Simulation summary

With r2SCAN+rVV10 with HSE06 band edges, we obtain for a vacant H site in C<sub>4</sub>H<sub>5</sub>N<sub>9</sub>Zn in P2<sub>1</sub>/c (4e (0.15, 0.63, 0.75)) a unpaired electrons (charge +1) of 0.00, a unpaired electrons (charge 0) of 1 and a unpaired electrons (charge -1) of 0.00.

Calculations on Ge migration by the interstitial mechanism in In2O3 (bixbyite, charge +2) with CCSD(T) embedded in RPA+ (remark: this method missed its lab check) yield a migration barrier (in all three dimensions) of 0.88 eV.

With r2SCAN with HSE06 band edges, we obtain for Mg on Ga's site in Ga7AlAs8 in F-43m (site 24g at 0.0 0.25 0.25) a transition level above valence band (0/-1) of 0.04 eV and a transition level below conduction band (0/-1) of 1.43 eV.

With r2SCAN+rVV10, we obtain for Sr<sub>2</sub>IrSi in R3m an exfoliation energy of 52.1 meV/Å², an exfoliation energy of 194 meV/atom, a layer states at Fermi level of 0.83 per eV per atom, a layer work function of 3.15 eV and a layer net moment of 0.50 μB per formula unit.

With HSE06 hybrid DFT, we obtain for Zn vacancy in SrZn2As2 in P-3m1 a transition level above valence band (0/-1) of 0.01 eV, a transition level below conduction band (0/-1) of 1.13 eV, a transition level above valence band (-1/-2) of 0.06 eV and a transition level below conduction band (-1/-2) of 1.08 eV.

Calculations on Si vacancy in orthorhombic Sr2Si in Pnma with r2SCAN with HSE06 band edges (remark: further charges may be stable) yield a unpaired electrons (charge +2) of 0.00 and a unpaired electrons (charge +1) of 1.

Calculations on K<sub>3</sub>Ta<sub>2</sub>S<sub>11</sub> (0 0 1) in C2/c (outermost layer S (out of KS<sub>2</sub>), subsurface KS (out of KS<sub>2</sub>) and K) with r2SCAN+rVV10 yield a surface energy of 0.25 J/m².

Calculations on a Pb dopant on a Bi site in monoclinic BiScO<sub>3</sub> with HSE06 hybrid DFT yield a transition level above valence band (+1/-1) of 1.23 eV and a transition level below conduction band (+1/-1) of 2.66 eV.